Simulation summary

ordered FeSe0.5Te0.5 (P4mm), -2.4% biaxial strain in the (001) plane by LDA -> electronic DOS in a window of about ±0.2 eV centered on the Fermi energy 0.840 states/eV per atom, average vF 2.503 10⁵ m/s, spin polarization ratio near the Fermi energy -16.16 %, largest local spin magnetic moment μ_spin 1.689 Bohr magnetons, E_strained − E_unstrained 12.24 meV/atom, mean in-plane stress (negative in compression) -4.768 GPa
Cd5Sn (R32), -1% biaxial strain in the (0001) plane by LAK -> electronic DOS in a window of about ±0.2 eV centered on the Fermi energy 0.373 states/eV per atom
NbVN2 (P3m1), +0.5% biaxial strain in the (0001) plane by PBE -> electronic DOS in a window of about ±0.2 eV centered on the Fermi energy 0.403 states/eV per atom, E_strained − E_unstrained 0.909 meV/atom, mean in-plane stress (negative in compression) 3.143 GPa
PbSnCS (R3m) by rev-vdW-DF2 (remark: doubtful) -> electronic DOS in a window of about ±0.2 eV centered on the Fermi energy 0.130 states/eV per atom